Calculated properties

Sr$_{2}$N$_{2}$H (No. 15) / AM05 / electronic DOS in a window of about ±0.2 eV centered on the Fermi energy 0.381 states/eV per atom
WC-type ZrS (P-6m2), +2% biaxial strain in the (10-10) plane, other dimensions held / DFT-PBEsol / electronic DOS in a window of about ±0.2 eV centered on the Fermi energy 0.111 states/eV per atom / E$_{strained}$ − E$_{unstrained}$ 15.31 meV per atom / mean in-plane normal stress in the tension-positive convention 6.829 GPa